First-principles data

When V_O defect in the interface region of a-Al2O3 on a-In3GaZn2O8 (0.4 Å into the amorphous Al2O3 from interface 1, total charge +1, reaction: H in the O vacancy → the vacancy + H on a nearby anion) is calculated with HSE06 hybrid DFT (remark: one path at one site in one model; not checked against measurements), the forward energy barrier is 2.08 eV, the backward barrier is 1.10 eV and the E_FS − E_IS is 0.98 eV.
We ran r2SCAN meta-GGA on normal Si-O bond near the interface of a-SiO2 on a-InGaZnO4 (0.4 Å into the amorphous InGaZnO4 from interface 1, total charge 0, reaction: among the atoms of Si-O + a free H atom, a step that breaks In-O, In-O and Zn-O and forms In-O, Zn-O, Zn-O and O-H) (remark: one path at one site in one model; a more direct path may be much lower; not checked against measurements) and found that its forward energy barrier is 0.24 eV.
We ran r2SCAN+rVV10 on an N dangling bond (backed by three Al) near the interface of Al2O3 on Al0.25Ga0.75N(0001) (1.1 Å into the Al0.25Ga0.75N from interface 2, the N face, (000-1), of Al0.25Ga0.75N against Al2O3, total charge 0, reaction: N• + H2 → N-H + H) (remark: one path at one site in one model; the start was held apart, and is no minimum; the H2 is bound to the site; the released atom ends up bonded, not free; a doubtful saddle; no saddle lies above both ends; not checked against measurements) and found that its forward energy barrier is 0.00 eV.
When a threefold-coordinated Si atom (O_3≡Si•) near the interface of SiO2 on polar 4H-SiC faces (4.6 Å into the amorphous SiO2 from interface 1, the Si face, (0001), of 4H-SiC against SiO2, total charge 0, reaction: Si-H → bare Si + H on a nearby anion) is calculated with HISS (remark: one path at one site in one model; the same calculation in HSE06 missed its lab check), the forward energy barrier is 4.01 eV, the backward barrier is 1.49 eV and the E_FS − E_IS is 2.52 eV.
We ran HSE06 hybrid DFT on an O vacancy near the interface of monoclinic-phase HfO2(001) on an amorphous SiO2 layer (6.0 Å into the amorphous SiO2 from interface 1, total charge 0, reaction: Si-Si + H2O → Si-OH + H-Si) (remark: one path at one site in one model; may include a change elsewhere in the stack; not checked against measurements) and found that its forward energy barrier is 1.89 eV, its backward barrier is 2.42 eV and its E_FS − E_IS is -0.53 eV.
We ran HISS on an unsaturated Si bond (backing atoms Ge, Ge, Si) in the vicinity of the boundary between HfO2/SiO2 and Si0.75Ge0.25(001) constrained to the Si in-plane lattice parameter (0.6 Å into the Si0.75Ge0.25 from interface 4, the lower (001) face of Si0.75Ge0.25 against SiO2, total charge 0, reaction: Si• + H2O → Si-OH + H) (remark: one path at one site in one model; the released atom ends up bonded, not free; may include a change elsewhere in the stack; not checked against measurements) and found that its forward energy barrier is 1.34 eV, its backward barrier is 1.49 eV and its E_FS − E_IS is -0.15 eV.
When V_O defect in the interface region of a-HfO2 on a-In3GaZn2O8 (1.4 Å into the amorphous HfO2 from interface 2, total charge +1, reaction: H in the O vacancy → the vacancy + H on a nearby anion) is calculated with r2SCAN meta-GGA (remark: one path at one site in one model; not checked against measurements), the forward energy barrier is 1.22 eV, the backward barrier is 0.94 eV and the E_FS − E_IS is 0.28 eV.
When a Ge dangling bond (backed by two Si and one Ge) near the interface of SiO2 on relaxed Si0.5Ge0.5(001) (0.5 Å into the Si0.5Ge0.5 from interface 2, total charge 0, reaction: Ge• + H2 → Ge-H + H) is calculated with HISS (remark: one path at one site in one model; the released atom ends up bonded, not free; the reactants have a lower arrangement; the same calculation in HSE06 missed its lab check), the forward energy barrier is 0.44 eV and the E_FS − E_IS is -0.81 eV.